First-principles data

Compound & Symmetry & System & Theory & Remark & Result \\
\hline
ZnO (P63mc) at a doping level of 1.2×10²¹ cm⁻³ (2.78% substitution of Zn by As) & - & neutral dopants repeated periodically, r2SCAN lattice constants of the undoped host, site symmetry m (C$_{s}$), SOC neglected & TASK on r2SCAN geometries & the same calculation in HSE06 missed its lab check; another form is close in energy, and other methods may prefer it & theoretical electron-induced band gap change in the pristine host (jellium model, equal carrier density) -0.068 eV; optical band gap widening (undoped host, same electron concentration, jellium background) 1.225 eV; electron effective mass from the plasma frequency (undoped host in jellium, same n) 0.458 m0; unscreened Drude plasma energy with the dopants replaced by jellium at the same free-electron density 1.88 eV \\
monoclinic HfO$_{2}$ & - & C at the O position paired with Sn at the Hf position (CO–SnHf), 4-fold Hf-coordinated O site, mean distance 2.20 Å, total magnetic moment 2 μB for q = 0 and 1 μB for q = -1, metastable configuration for q = 0 & DFT-r2SCAN & one charge is never the lowest (negative U); the host also self-traps holes; such barriers missed their lab check, and real ones can be far lower & Marcus barrier for hole capture in charge state -1 0.24 eV \\
CoSi$_{2}$(111) (bare, Si-Co-Si termination) & - & surface Co atom (bonded to 7 Si, and to Ga of the adsorbate; 0.5 Å below the adsorbate-free surface's top heavy atom) beside intact adsorbed GaCl3, at a coverage of 0.91/nm² & RPBE ΔSCF on r2SCAN+rVV10 geometries & its lab check passed, but had no case like this; partly dissociated, with a bond stretched by over 18%; at best metastable, as a reacted form is lower & Co 2p3/2 BE shift from the substrate signal 0.09 eV \\
diffusion of Ge along the (10-12)[1-210] symmetric tilt GB in hcp Ru & - & - & DFT-PBEsol & the same calculation in r2SCAN missed its lab check & diffusion barrier of the Ge_RuV_Ru pair along [1-210] 2.34 eV; diffusion barrier of the Ge_RuV_Ru pair along [10-1-1] 2.85 eV; germanium interstitial or interstitialcy migration barrier in the [1-210] direction 0.93 eV \\
a-InGaZnO (In:Ga:Zn = 1:4:1) & - & O atom (neighbours Ga at 1.89 Å (which has 4 O), Ga at 1.96 Å (4 O), Ga at 1.98 Å (4 O), Zn at 2.19 Å (4 O); 3.83 Å from the defect) at an O vacancy (charge +2; the missing O was bonded to 3 Ga; nearest metals Ga at 2.4 Å, Ga at 2.8 Å, Ga at 2.9 Å, Ga at 3.2 Å and Ga at 3.3 Å), broadening = 1 eV, energy calibrated to expt. ZnO peak & r2SCAN with half a core hole & not checked against measurements; a learned potential made the glass; includes a lasting rearrangement of the glass & O K-edge XANES peak height (absolute cross section, peak 1 of 3) 1.56 Mb; σ$_{peak}$ (O K-edge, 2nd of 3 peaks) 1.28 Mb; O K-edge absorption cross section at the 3rd of 3 peaks 0.36 Mb \\
monoclinic ZrO2 & P21/c & Nb on Zr's site next to Sr on Zr's site, charge -2, spin 1/2, about C1 symmetry, nucleus: Zr with 7 O at 2.06 to 2.27 Å, 3.41 Å from the atom with the most spin & DD-PBE0 on HSE06 geometries & hardly checked against measurements for such a metal; the isotropic part is numerically unsure by about 3 MHz; the isotropic part lacks core polarization & a$_{iso}$(⁹¹Zr) -9.69 MHz \\
amorphous GeO2 & - & one HF molecule, at one cell's lowest site, centred 2.4 Å from the nearest atom of the undisturbed glass, closest contact H to O 1.45 Å & r2SCAN+rVV10 & not checked against measurements; a learned potential made the glass & ΔE$_{sol}$ (free gas → dissolved state, negative if exothermic) -0.71 eV; zero-point energy (ZPE) contribution to the energy of solution 0.07 eV \\
dehydrated amorphous SiO$_{2}$ with strained, exposed Si sites and 1.4 free OH/nm² & - & Sn atom (bonded to 4 N, and to O of the surface) of intact adsorbed Sn(NMe2)4, at a coverage of 0.69/nm² & r2SCAN ΔSCF on r2SCAN+rVV10 geometries & not checked against measurements; one small patch, and a learned potential made the glass; the surface is metastable, as it has a lower form & Sn 3d5/2 CLS relative to Sn with 4 N neighbors in gaseous Sn(N(CH3)2)4 1.37 eV; initial-state part of the Sn 3d5/2 shift (relative to Sn bonded to 4 N in gaseous Sn(NMe2)4) 2.06 eV; final-state (screening) part of the Sn 3d5/2 shift (relative to Sn bonded to 4 N in gaseous Sn(NMe2)4) -0.69 eV \\
OH on the clean TiO$_{2}$-terminated tetragonal SrTiO$_{3}$(001) surface & - & molecular adsorption, coverage 0.83 nm⁻² & rev-vdW-DF2//r2SCAN+rVV10 & not checked against measurements; a self-trapped state could be lower; the gap nearly closes, so it's sensitive to the cell and method; the real surface's reconstruction is left out & adsorption energy (negative if bound) -2.39 eV \\
ZnBr$_{2}$ (CdI$_{2}$ type) on SnS$_{2}$ as a parallel bilayer in the laterally shifted AbC BcA stacking & - & stacking sequence read from the bottom up, capital letters denote anions, lattice-matched by strain & optB86b-vdW & not checked against measurements & dipole potential step (upper vacuum relative to lower vacuum) 99.7 mV; rigid-layer shear mode frequency 14.7 cm-1; interlayer breathing mode of rigid layers 30.6 cm-1 \\
step CH$_{3}$OH* → CH$_{3}$* + OH* on the (110) surface of molybdenum precovered with 1.7 PhEt per nm² & - & 1.75 nm² cell, PhEt: ethylbenzene & harmonic transition-state theory on RPBE//rev-vdW-DF2 & the search may have missed a lower arrangement of the layer; the reactant is unbound in this method, so this means little & log10 of the forward rate constant in s⁻¹ at 200 °C 3.4; log10 of the forward rate constant in s⁻¹ at 300 °C 5.2; log10 of the forward rate constant in s⁻¹ at 400 °C 6.5 \\
GaP & - & Pd at the Ga position (PdGa), ground-state configuration in each charge state & DD-r2SCAN & the spin is unsure; not checked against measurements & relaxation volume in charge state -1 with the Fermi level at the valence band maximum -1.0 Å^3; relaxation volume in charge state -1 with the Fermi level at the conduction band minimum 1.8 Å^3; (dE_f/dε_∥)_min over orientations, (001) biaxial strain, tension positive, q = -1, E$_{F}$ = E$_{VBM}$ -34 meV/%; max. slope of formation energy vs. (001) biaxial tensile strain across orientational variants of the defect, q = -1, E$_{F}$ = VBM 27 meV/%; strain derivative of the defect formation energy for uniaxial stress along [110] (tensile strain positive), charge state -1, E$_{F}$ at the VBM, minimum over defect orientations -59 meV/%; formation energy change per unit tensile strain under [110] uniaxial stress, highest value over orientations, q = -1, E$_{F}$ at the valence band maximum 25 meV/% \\
HfZrO4 & Pc & interstitial H next to interstitial H, polar orthorhombic phase, Hf and Zr in alternate (001) planes, charge -2, C1 symmetry, local vibrational mode: the 3rd highest of 6 & RPBE at r2SCAN's lattice & - & harmonic wavenumber for a supercell of 96 lattice sites with single-k-point sampling 1340 cm-1 \\
a 3-atom Zn cluster on monolayer MoS2 & - & lowest form found, unreacted with the surface & DFT-PBEsol & the same calculation in r2SCAN+rVV10 missed its lab check & average adatom–adatom binding energy per atom of the cluster, isolated-adatom reference (positive = attractive) 0.30 eV; adatom detachment energy (one atom, final state an isolated adatom) 0.62 eV; energy per metal atom referenced to the bulk phase of the metal 1.12 eV; cohesive energy per atom of the adsorbed cluster, including its bonding to the surface, vs. free atoms (positive = bound) 0.46 eV \\
Ti(CH3CH(CH3)O)3(CH3C(CH3)O) adsorbed on Si/Ti-terminated Ti5Si3(0001) & - & - & optB88-vdW//rev-vdW-DF2 & the same calculation in rev-vdW-DF2 missed its lab check; the program warned about an electronic state & formation energy relative to Ti(s), CH$_{4}$(g), H$_{2}$O(g) and H$_{2}$(g) 0.66 eV \\
As_Ga substitutional defect near the HfO$_{2}$/GaAs(110) interface & - & 4.9 Å from interface 2 on the GaAs side, lower GaAs (110) abutting HfO$_{2}$, 4×As coordination & HISS & one site in one model; the same calculation in HSE06 missed its lab check & E(+2/+1) − E$_{V}$, with E$_{V}$ of GaAs 0.44 eV; E(+1/0) − E$_{V}$, with E$_{V}$ of GaAs 0.84 eV; E(0/-2) − E$_{V}$, with E$_{V}$ of GaAs 1.46 eV \\